Within r2SCAN, the (001) surface plane of orthorhombic titanium molybdenum carbide (Ti2MoC3) (Pnma) (13.7 Å thin film) is found to have a density of states within about 0.2 eV of the Fermi energy of 0.343 states/eV per atom.

trigonal Sr-Pt-Au compound Sr6Pt2Au (P-31m) was studied in r²SCAN+rVV10, where its density of states within about 0.2 eV of the Fermi energy equals 0.472 states/eV per atom.

Within BEEF-vdW, a (001) thin film of Au-Ag-Ga compound Au5Ag6Ga (~12 Å thick ({110} of the parent tetragonal lattice)) (remark: doubtful) is found to have a density of states within about 0.2 eV of the Fermi energy of 0.320 states/eV per atom.

Within HSE06, a (100) thin film of zirconium germanide (Zr2Ge) (approx. thickness 10 Å, Hf instead of the outermost Zr) is found to have a density of states within about 0.2 eV of the Fermi energy of 0.769 states/eV per atom.

Within r2SCAN, the (100) surface plane of tetragonal copper selenide (Cu8Se) (I4/mmm) (15.6 Å thin film) (remark: doubtful) is found to have a density of states within about 0.2 eV of the Fermi energy of 0.302 states/eV per atom.

Within HSEsol, the (100) surface plane of tetragonal calcium iridium cobalt silicide (CaIrCoSi2) (I-4m2) (7.9 Å thin film) is found to have a density of states within about 0.2 eV of the Fermi energy of 0.373 states/eV per atom.

hexagonal Rh-Zn-Al compound RhZn2Al6(10-10) (P-62m) (6.1 Å thin film) was studied in r²SCAN+D3(BJ)-ATM, where its density of states within about 0.2 eV of the Fermi energy equals 0.375 states/eV per atom.

tetragonal plutonium ruthenium silicide (PuRu2Si2) (I4/mmm) was studied in PBEsol, where its density of states within about 0.2 eV of the Fermi energy equals 2.185 states/eV per atom, its spin polarization near the Fermi level equals 75.23 % and its largest local spin magnetic moment μ_spin equals 4.835 Bohr magnetons.

Within HSE03, orthorhombic Mg-Pd-Ga compound Mg3Pd3Ga2(001) (Cmcm) (6.5 Å thin film) (remark: doubtful) is found to have a density of states within about 0.2 eV of the Fermi energy of 0.250 states/eV per atom.

The (010) surface plane of monoclinic strontium gallium germanide (Sr2Ga2Ge) (C2/m) (4.2 Å thin film) was studied in PBEsol, where its density of states within about 0.2 eV of the Fermi energy equals 0.773 states/eV per atom.

Within HSE12, tetragonal Ti-Ru-Rh compound Ti5Ru4Rh(110) (P4/mmm) (6.5 Å thin film) is found to have a density of states within about 0.2 eV of the Fermi energy of 0.456 states/eV per atom.

FeSi2 (P4/mmm) was studied in OFR2, where its density of states within about 0.2 eV of the Fermi energy equals 0.406 states/eV per atom and its mean Fermi speed equals 2.348 10⁵ m/s.

Within HSE06, tetragonal NiCaSiGe2 (I4mm) is found to have a density of states within about 0.2 eV of the Fermi energy of 0.264 states/eV per atom.

GaV2C MAX phase(10-10) (7.5 Å thin film) was studied in rev-vdW-DF2, where its density of states within about 0.2 eV of the Fermi energy equals 0.856 states/eV per atom.

Within r2SCAN, triclinic Pd-Cu-In compound Pd7Cu4In(001) (P-1) (6.6 Å thin film) (remark: doubtful) is found to have a density of states within about 0.2 eV of the Fermi energy of 0.598 states/eV per atom.

tetragonal V-Ni-Ga compound VNiGa(110) (I4mm) (15.1 Å thin film) was studied in HSE06, where its density of states within about 0.2 eV of the Fermi energy equals 0.574 states/eV per atom.

The (100) surface of Zr2AuGe2 (P4/mbm) (13.6 Å film) was studied in MS1, where its density of states within about 0.2 eV of the Fermi energy equals 0.541 states/eV per atom.

tetragonal La-Zn compound La3Zn2(001) (I4/mmm) (9.5 Å thin film) was studied in r2SCAN, where its density of states within about 0.2 eV of the Fermi energy equals 0.930 states/eV per atom.

Within r2SCAN, hexagonal Zr-Au-Al compound ZrAu2Al (P63/mmc) is found to have a density of states within about 0.2 eV of the Fermi energy of 0.503 states/eV per atom.

The (100) surface plane of tetragonal strontium ruthenium rhodium phosphide (SrRuRhP2) (I-4m2) (7.9 Å thin film) was studied in r2SCAN, where its density of states within about 0.2 eV of the Fermi energy equals 0.453 states/eV per atom.

Within HSE06+D3(BJ), an atomically thin sheet of hexagonal calcium carbide (CaC12) (P6/mmm) (N = 2 layers) is found to have a density of states within about 0.2 eV of the Fermi energy of 0.156 states/eV per atom.

The (101) surface plane of tetragonal titanium vanadium germanide (Ti4VGe3) (I4/mcm) (4.4 Å thin film) was studied in LDA, where its density of states within about 0.2 eV of the Fermi energy equals 1.217 states/eV per atom.

half-Heusler NiErSb(110) (8.8 Å thin film) was studied in PBEsol, where its density of states within about 0.2 eV of the Fermi energy equals 2.709 states/eV per atom, its spin polarization near the Fermi level equals -84.68 % and its largest local spin magnetic moment μ_spin equals 2.627 Bohr magnetons.

trigonal Fe-Co-Ni compound Fe2CoNi3 (P-3m1) was studied in PBEsol, where its density of states within about 0.2 eV of the Fermi energy equals 0.998 states/eV per atom, its spin polarization near the Fermi level equals -56.54 %, its Hill-averaged shear modulus GH equals 97.81 GPa, its polycrystalline Young's modulus (Hill) equals 254.5 GPa, its c11 equals 366.1 GPa and its c12 equals 154.4 GPa.

Within rMS-RPBEl, the (010) surface of Ti5As2S (Pbam) (15.1 Å film) is found to have a density of states within about 0.2 eV of the Fermi energy of 0.707 states/eV per atom.

Within HSE06, orthorhombic titanium tungsten boride (TiWB2) (Amm2) is found to have a density of states within about 0.2 eV of the Fermi energy of 0.155 states/eV per atom and a mean Fermi speed of 5.502 10⁵ m/s.

Within r²SCAN+D3(BJ)-ATM, the (001) surface of NbSn2 (I4/mmm) (13.9 Å film) is found to have a density of states within about 0.2 eV of the Fermi energy of 0.504 states/eV per atom.

Within r2SCAN, orthorhombic Fe-Zn compound Fe5Zn (Cmmm) is found to have a density of states within about 0.2 eV of the Fermi energy of 0.434 states/eV per atom, a spin polarization near the Fermi level of -31.57 % and a largest local spin magnetic moment μ_spin of 2.663 Bohr magnetons.

Within HSE06, trigonal La-Zn-In compound La3ZnIn2(11-20) (P-3m1) (8.1 Å thin film) is found to have a density of states within about 0.2 eV of the Fermi energy of 0.797 states/eV per atom.

The (101) surface plane of tetragonal iron aluminum silicide (Fe5AlSi4) (P4/mmm) (10.8 Å thin film) was studied in BEEF-vdW, where its density of states within about 0.2 eV of the Fermi energy equals 0.444 states/eV per atom, its spin polarization near the Fermi level equals -4.33 % and its largest local spin magnetic moment μ_spin equals 2.235 Bohr magnetons.

Within WC, a (001) thin film of Ag-Cu compound Ag4Cu (~9 Å slab cut parallel to {111} of the cubic parent structure, with Li occupying the outermost Ag sites) is found to have a density of states within about 0.2 eV of the Fermi energy of 0.302 states/eV per atom.

The (100) surface of Rh4CoNi4 (I4/mmm) (7.6 Å film) was studied in r2SCAN, where its density of states within about 0.2 eV of the Fermi energy equals 1.065 states/eV per atom, its spin polarization near the Fermi level equals -49.12 % and its largest local spin magnetic moment μ_spin equals 2.084 Bohr magnetons.